First-principles data

The reaction HfCp2Cl2 → HfC10H10Cl* + Cl* (HfCp2Cl2 = dichlorobis(cyclopentadienyl)hafnium) on OH-terminated amorphous HfO<sub>2</sub> (6.7 OH nm⁻²) (lateral cell area 1.19 nm², under 10 Pa of gas) was studied in transition-state theory on ωB97M-V//r²SCAN+rVV10 (remark: r2SCAN+rVV10 missed its lab check on sticking probabilities; one patch of a glass that a learned potential made; the saddle covers only part of the step; with estimated vibrations), where its lg(k/s⁻¹) for the reaction starting from the adsorbed state, 250 °C equals -0.2.
Within HSE06, a complex of a carbon atom occupying an oxygen lattice site and a carbon atom occupying an oxygen lattice site (C<sub>O</sub>–C<sub>O</sub>) in low quartz (silicon dioxide) (charge -1, spin 1/2, about C1 symmetry, nucleus: Si with 3 O at 1.62 to 1.64 Å and 1 C at 1.80 Å, 1.8 Å from the atom with the most spin) (remark: the isotropic part lacks core polarization) is found to have an eigenvalue of A(²⁹Si) closest to zero of 10.9 MHz, a ²⁹Si principal hyperfine coupling constant (intermediate in magnitude) of 17.7 MHz and a ²⁹Si principal hyperfine coupling constant of largest magnitude of 18.4 MHz.